Computed values

[HSE] wurtzite AlN in P6_3mc, substitutional calcium impurity at the aluminum site, charge +1, spin 1, about Cs symmetry, nucleus: Al with 4 N at 1.87 to 1.90 Å, 4.54 Å from the atom with the most spin, mean of 2 alike: ²⁷Al quadrupolar coupling constant = -2.50 MHz, ηQ = 0.57, spin-up minus spin-down electron count in the atom's Voronoi cell = 0.005 electrons, integrated p spin density inside the atomic PAW sphere = 0.003 electrons, atomic d spin population ρd (PAW sphere) = 0.001 electrons